DFT results

DFT-r2SCAN run on TlYbF3 (space group Pm-3m, no. 221), at the lattice parameters of CsYbF3 finished: onset energy of strong light absorption (abs. coeff. 10/μm) = 5.084 eV, R(589 nm) = 7.434 %, index of refraction n for 589 nm light = 1.750, extinction coefficient at 589 nm = 0.000, index of refraction n for 193 nm light = 2.182, extinction coefficient at 193 nm = 0.892
DFT-PBEsol run on Cd2BiSbO6 (space group R-3, no. 148) finished: onset energy of strong light absorption (abs. coeff. 10/μm) = 2.704 eV, R(589 nm) = 20.85 %, index of refraction n for 589 nm light = 2.675, extinction coefficient at 589 nm = 0.116, index of refraction n for 193 nm light = 1.920, extinction coefficient at 193 nm = 1.147
DFT-HSE06 run on Ag3CuS2 (space group I41/a) finished: onset energy of strong light absorption (abs. coeff. 10/μm) = 2.673 eV, R(589 nm) = 28.58 %, index of refraction n for 589 nm light = 3.294, extinction coefficient at 589 nm = 0.091, index of refraction n for 193 nm light = 2.002, extinction coefficient at 193 nm = 1.735
DFT-HSE06 run on Sr4GeSeI2 (space group P2/m, no. 10) finished: onset energy of strong light absorption (abs. coeff. 10/μm) = 1.821 eV, R(589 nm) = 23.58 %, index of refraction n for 589 nm light = 2.669, extinction coefficient at 589 nm = 0.712, index of refraction n for 193 nm light = 2.040, extinction coefficient at 193 nm = 1.043
GW (G0W0 from r²SCAN) run on K2TlPO4 (space group Imm2, no. 44) finished: onset energy of strong light absorption (abs. coeff. 10/μm) = 6.134 eV, R(589 nm) = 6.743 %, index of refraction n for 589 nm light = 1.702, extinction coefficient at 589 nm = 0.000, index of refraction n for 193 nm light = 2.223, extinction coefficient at 193 nm = 0.421
DFT-HSE06 run on KBaHgSb (space group P-43m, no. 215) finished: onset energy of strong light absorption (abs. coeff. 10/μm) = 1.556 eV, R(589 nm) = 49.52 %, index of refraction n for 589 nm light = 4.152, index of refraction n for 193 nm light = 1.440, extinction coefficient at 193 nm = 1.837
DFT-r2SCAN run on LaLuAl2O6 (space group P-3m1, no. 164) finished: onset energy of strong light absorption (abs. coeff. 10/μm) = 5.133 eV, R(589 nm) = 10.58 %, index of refraction n for 589 nm light = 1.964, extinction coefficient at 589 nm = 0.000, index of refraction n for 193 nm light = 2.382, extinction coefficient at 193 nm = 0.468
DFT-r2SCAN run on AgAlO2 (space group Pna2_1, no. 33), uniaxial strain ∥ [010]: +0.5% finished: onset energy of strong light absorption (abs. coeff. 10/μm) = 4.127 eV, R(589 nm) = 11.40 %, index of refraction n for 589 nm light = 2.013, extinction coefficient at 589 nm = 0.104, index of refraction n for 193 nm light = 2.082, extinction coefficient at 193 nm = 0.539
DFT-HSE06 run on BeHgCdS3 (space group Imm2, no. 44) finished: onset energy of strong light absorption (abs. coeff. 10/μm) = 3.148 eV, R(589 nm) = 21.38 %, index of refraction n for 589 nm light = 2.713, extinction coefficient at 589 nm = 0.122, index of refraction n for 193 nm light = 2.445, extinction coefficient at 193 nm = 1.302
DFT-r2SCAN run on BN (space group F-43m, no. 216) finished: onset energy of strong light absorption (abs. coeff. 10/μm) = 9.544 eV, R(589 nm) = 12.73 %, index of refraction n for 589 nm light = 2.110, extinction coefficient at 589 nm = 0.000, index of refraction n for 193 nm light = 2.335, extinction coefficient at 193 nm = 0.000; vs measured: refractive index 2.117 (cubic (zincblende), at 589 nm, 300 K)
DFT-r2SCAN run on SiC (space group P3m1, no. 156), uniaxial strain ∥ [1-100]: -1% finished: onset energy of strong light absorption (abs. coeff. 10/μm) = 5.087 eV, R(589 nm) = 20.30 %, index of refraction n for 589 nm light = 2.640, extinction coefficient at 589 nm = 0.000, index of refraction n for 193 nm light = 3.873, extinction coefficient at 193 nm = 1.158; vs measured: unstrained SiC (moissanite, hexagonal, P63mc): refractive index 2.66 (at 589 nm, mean index)
GW (G0W0 from HSE06) run on AuBSe2 (space group I-42d, no. 122) finished: onset energy of strong light absorption (abs. coeff. 10/μm) = 2.853 eV, R(589 nm) = 30.50 %, index of refraction n for 589 nm light = 3.465, extinction coefficient at 589 nm = 0.076, index of refraction n for 193 nm light = 2.049, extinction coefficient at 193 nm = 1.633
DFT-HSE06 run on CsBrF6 (space group R-3m, no. 166) finished: onset energy of strong light absorption (abs. coeff. 10/μm) = 5.258 eV, R(589 nm) = 5.464 %, index of refraction n for 589 nm light = 1.610, extinction coefficient at 589 nm = 0.000, index of refraction n for 193 nm light = 1.057, extinction coefficient at 193 nm = 0.000
DFT-PBEsol run on BaFeSbO6 (space group P312, no. 149) finished: onset energy of strong light absorption (abs. coeff. 10/μm) = 1.506 eV, R(589 nm) = 25.73 %, index of refraction n for 589 nm light = 2.568, extinction coefficient at 589 nm = 1.049, index of refraction n for 193 nm light = 1.222, extinction coefficient at 193 nm = 0.727
DD-r²SCANH run on CTe14 (space group R-3m, no. 166) finished: onset energy of strong light absorption (abs. coeff. 10/μm) = 1.743 eV, R(589 nm) = 37.91 %, index of refraction n for 589 nm light = 3.992, extinction coefficient at 589 nm = 0.892, index of refraction n for 193 nm light = 1.573, extinction coefficient at 193 nm = 0.964
DFT-r2SCAN run on TlTaF8 (space group Amm2, no. 38) finished: onset energy of strong light absorption (abs. coeff. 10/μm) = 4.589 eV, R(589 nm) = 7.346 %, index of refraction n for 589 nm light = 1.744, extinction coefficient at 589 nm = 0.000
DFT-PBEsol run on ThTlCuSe3 (space group Cmcm, no. 63) finished: onset energy of strong light absorption (abs. coeff. 10/μm) = 2.408 eV, R(589 nm) = 34.49 %, index of refraction n for 589 nm light = 3.842, extinction coefficient at 589 nm = 0.122, index of refraction n for 193 nm light = 1.444, extinction coefficient at 193 nm = 2.069
DFT-HSE06 run on Ge2Bi2S5 (space group P-3m1, no. 164), +2.4% biaxial strain in (0001), no Poisson relaxation finished: onset energy of strong light absorption (abs. coeff. 10/μm) = 1.808 eV, R(589 nm) = 48.40 %, index of refraction n for 589 nm light = 5.393, extinction coefficient at 589 nm = 0.970, index of refraction n for 193 nm light = 0.790, extinction coefficient at 193 nm = 1.886
DFT-r2SCAN run on cubic perovskite KNbO3, uniaxial strain ∥ [001]: -0.5% finished: onset energy of strong light absorption (abs. coeff. 10/μm) = 2.833 eV, R(589 nm) = 20.05 %, index of refraction n for 589 nm light = 2.622, extinction coefficient at 589 nm = 0.000, index of refraction n for 193 nm light = 1.340; vs measured: unstrained KNbO3 (Amm2): refractive index 2.2 (single crystal, at 633 nm)
rev-vdW-DF2 run on β-GaSe (space group P63/mmc), -1% uniaxial strain along [0001] finished: onset energy of strong light absorption (abs. coeff. 10/μm) = 2.614 eV, R(589 nm) = 30.66 %, index of refraction n for 589 nm light = 3.472, extinction coefficient at 589 nm = 0.173, index of refraction n for 193 nm light = 2.117, extinction coefficient at 193 nm = 2.518; vs measured: unstrained GaSe (phase not stated): refractive index 2.6 (mid-infrared)
optPBE-vdW run on AgCuZnSiSe4 (space group I-4) finished: onset energy of strong light absorption (abs. coeff. 10/μm) = 1.566 eV, R(589 nm) = 27.52 %, index of refraction n for 589 nm light = 3.042, extinction coefficient at 589 nm = 0.671, index of refraction n for 193 nm light = 2.028, extinction coefficient at 193 nm = 2.054
DD-r²SCANH run on CdN4H8Cl2 (space group C2/m, no. 12) finished: onset energy of strong light absorption (abs. coeff. 10/μm) = 8.348 eV, R(589 nm) = 5.587 %, index of refraction n for 589 nm light = 1.619, extinction coefficient at 589 nm = 0.000, index of refraction n for 193 nm light = 1.773, extinction coefficient at 193 nm = 0.000
DFT-r2SCAN run on AlBiO3 (space group C2/m, no. 12), (001)-plane biaxial strain: +2% finished: onset energy of strong light absorption (abs. coeff. 10/μm) = 3.773 eV, R(589 nm) = 16.16 %, index of refraction n for 589 nm light = 2.344, extinction coefficient at 589 nm = 0.000, index of refraction n for 193 nm light = 2.034, extinction coefficient at 193 nm = 1.422
DFT-PBEsol run on LaScOS2 (space group P4/nmm), on the lattice of LaScOSe2 finished: onset energy of strong light absorption (abs. coeff. 10/μm) = 2.421 eV, R(589 nm) = 28.46 %, index of refraction n for 589 nm light = 3.272, extinction coefficient at 589 nm = 0.209, index of refraction n for 193 nm light = 1.870, extinction coefficient at 193 nm = 1.531
r²SCANh+SOC run on CaSn2S3 (space group P-3m1, no. 164), external pressure of 3 GPa finished: onset energy of strong light absorption (abs. coeff. 10/μm) = 2.207 eV, R(589 nm) = 37.02 %, index of refraction n for 589 nm light = 4.074, extinction coefficient at 589 nm = 0.359, index of refraction n for 193 nm light = 1.336, extinction coefficient at 193 nm = 2.205
DFT-r2SCAN run on MgLa2ZrO6 (space group R-3, no. 148) finished: onset energy of strong light absorption (abs. coeff. 10/μm) = 5.187 eV, R(589 nm) = 13.60 %, index of refraction n for 589 nm light = 2.168, extinction coefficient at 589 nm = 0.000, index of refraction n for 193 nm light = 2.431, extinction coefficient at 193 nm = 1.043
DFT-HSE06 run on YAlO2S (space group P4mm), -3.6% biaxial strain in the (001) plane finished: onset energy of strong light absorption (abs. coeff. 10/μm) = 5.423 eV, R(589 nm) = 12.28 %, index of refraction n for 589 nm light = 2.079, extinction coefficient at 589 nm = 0.000, index of refraction n for 193 nm light = 2.749, extinction coefficient at 193 nm = 0.419
mTASK run on thortveitite-type Mg2As2O7 finished: onset energy of strong light absorption (abs. coeff. 10/μm) = 6.661 eV, R(589 nm) = 5.572 %, index of refraction n for 589 nm light = 1.618, extinction coefficient at 589 nm = 0.000, index of refraction n for 193 nm light = 1.923, extinction coefficient at 193 nm = 0.073
M06-SX run on SrNb2O6 (space group Pmma, no. 51) finished: onset energy of strong light absorption (abs. coeff. 10/μm) = 5.053 eV, R(589 nm) = 13.56 %, index of refraction n for 589 nm light = 2.166, extinction coefficient at 589 nm = 0.000, index of refraction n for 193 nm light = 2.620, extinction coefficient at 193 nm = 1.193
DFT-r2SCAN run on CdO (space group R3m) finished: onset energy of strong light absorption (abs. coeff. 10/μm) = 1.763 eV, R(589 nm) = 13.54 %, index of refraction n for 589 nm light = 1.976, extinction coefficient at 589 nm = 0.534, index of refraction n for 193 nm light = 1.683, extinction coefficient at 193 nm = 0.590; vs measured: CdO (phase not stated): refractive index 2.49 (298 K, lithium line)
evGW0@r²SCAN run on Ca2YSbO6 (space group Fm-3m, no. 225) finished: onset energy of strong light absorption (abs. coeff. 10/μm) = 6.638 eV, R(589 nm) = 8.938 %, index of refraction n for 589 nm light = 1.853, extinction coefficient at 589 nm = 0.000, index of refraction n for 193 nm light = 2.476, extinction coefficient at 193 nm = 0.081
DFT-r2SCAN run on Al2GeS (space group I-42d), at 2 GPa finished: onset energy of strong light absorption (abs. coeff. 10/μm) = 2.514 eV, R(589 nm) = 32.34 %, index of refraction n for 589 nm light = 3.635, extinction coefficient at 589 nm = 0.095, index of refraction n for 193 nm light = 1.495, extinction coefficient at 193 nm = 2.147